{"compound": "CaAl2Se4", "space_group": "I-42m", "method": "DFT-PBEsol", "formation energy per atom [eV per atom]": -1.07}
{"compound": "Rb2CsNbSe4", "space_group": "I-42m", "method": "SevenNet-0 (machine-learned potential)", "remark": "doubtful: it relaxed to a cell whose proportions differ from the given one's by over 8%", "formation energy per atom [eV per atom]": -1.09}
{"compound": "MoNbCN", "space_group": "P21/m", "method": "DFT-HSE06", "formation energy per atom [eV per atom]": -0.47}
{"compound": "Au2HgSnS3Te", "space_group": "Cm", "method": "rev-vdW-DF2", "formation energy per atom [eV per atom]": -0.11}
{"compound": "TaRhPt", "space_group": "P63/mmc", "method": "DFT-PBEsol", "formation energy per atom [eV per atom]": -0.58}
{"compound": "Mg2NiAu4", "space_group": "I4/mmm", "method": "PET-OMat-S (machine-learned potential)", "formation energy per atom [eV per atom]": -0.36}
{"compound": "YGaAl2N4", "space_group": "Pmm2", "method": "optB88-vdW", "formation energy per atom [eV per atom]": -1.46}
{"compound": "La4Ga2Al", "space_group": "R-3m", "method": "BEEF-vdW", "formation energy per atom [eV per atom]": -0.38}
{"compound": "ZrNbSe4", "space_group": "P2/m", "method": "DFT-r2SCAN", "remark": "doubtful: it includes the strain energy of another functional's geometry", "formation energy per atom [eV per atom]": -1.23}
{"compound": "Cd2Zn2SeS3", "space_group": "C2", "method": "DFT-PBEsol", "formation energy per atom [eV per atom]": -0.70}
{"compound": "In5Ge", "space_group": "Cmmm", "method": "DFT-PBEsol", "formation energy per atom [eV per atom]": 0.07}
{"compound": "MgZn2Be3As3H3", "space_group": "R3", "method": "DFT (LDA)", "remark": "doubtful: it includes the strain energy of another functional's geometry", "formation energy per atom [eV per atom]": -0.01}
{"compound": "Sc2ZrGaN", "space_group": "P4/mmm", "method": "DFT-r2SCAN", "formation energy per atom [eV per atom]": -1.21}
{"compound": "TiIrNiZn", "space_group": "I-4m2", "method": "SevenNet-l3i5 (machine-learned potential)", "formation energy per atom [eV per atom]": -0.58}
{"compound": "BaMgPt2Si", "space_group": "I-4m2", "method": "TM", "formation energy per atom [eV per atom]": -0.66}
{"compound": "Zn7S6Te", "space_group": "Imm2", "method": "r²SCAN+D3(BJ)-ATM", "formation energy per atom [eV per atom]": -0.93}
{"compound": "Mg6AuZn", "space_group": "I4/mmm", "method": "DFT-r2SCAN", "formation energy per atom [eV per atom]": -0.17}
{"compound": "Mg4NbPN6", "space_group": "Cm", "method": "DFT-HSE06", "remark": "doubtful: it includes the strain energy of another functional's geometry", "formation energy per atom [eV per atom]": -1.00}
{"compound": "B2 AuMg", "space_group": "Pm-3m", "method": "DFT-r2SCAN", "formation energy per atom [eV per atom]": -0.61}
{"compound": "NbInGa", "space_group": "Cmcm", "method": "r²SCAN+SOC", "formation energy per atom [eV per atom]": -0.18}
{"compound": "TiIrCoAl", "space_group": "F-43m", "method": "DFT-HSE06", "formation energy per atom [eV per atom]": -1.05}
{"compound": "NaIF6", "space_group": "R-3", "method": "DFT-r2SCAN", "formation energy per atom [eV per atom]": -2.00}
{"compound": "Li2PtS2", "space_group": "Cmc21", "method": "DFT-PBEsol", "formation energy per atom [eV per atom]": -0.94}
{"compound": "BaAl2SiSn", "space_group": "P3m1", "method": "N12", "formation energy per atom [eV per atom]": -0.15}